Simulation summary

Formula & System & Theory & Principal ¹³C hyperfine value (smallest in size) [MHz] & Principal ¹³C hyperfine value (middle in size) [MHz] & Principal ¹³C hyperfine value (largest in size) [MHz] & Core-polarization part of the isotropic ¹³C hyperfine coupling [MHz] \\
\hline
4H-silicon carbide & F substitutional on C next to a vanadium substitutional on Si, 4H polytype, charge +2, spin 1, on the hexagonal site of C and the quasi-cubic site of Si, about C1 symmetry, nucleus: C with 3 Si at 1.85 to 1.86 Å and 1 V at 1.99 Å, 1.99 Å from the atom with the most spin & DFT-HSE06 & -14.3 & -14.7 & -15.0 & 2.46 \\